Within MACE-MPA-0 (machine-learned potential), Al3AgNi2 in No. 156 (remark: without LO-TO splitting) is found to have a highest zone-center phonon of 307 cm-1.

Ga4Ca5Ge in No. 123 was studied in PET-OMat-S (machine-learned potential) (remark: doubtful: it relaxed to a cell whose proportions differ from the given one's by over 8%; without LO-TO splitting), where its highest zone-center phonon equals 180 cm-1.

Zn3HgSe2Te2 in Amm2 was studied in Stillinger-Weber (force field) (remark: without LO-TO splitting), where its highest zone-center phonon equals 305 cm-1.

C7H10O5 in P1 (at 3 GPa) was studied in rVV10 (remark: without LO-TO splitting), where its highest zone-center phonon equals 3095 cm-1.